rhombohedral Nb16CuGe4C8Se8 (0001) (space group No. 160) by the study of adsorption in HSE06 (starting from r2SCAN's structures) → HSE06 adsorption energy of O 2.82 eV
trigonal LaGaTeO6 (space group No. 163) by HSE06 → computed band gap Eg 5.3 eV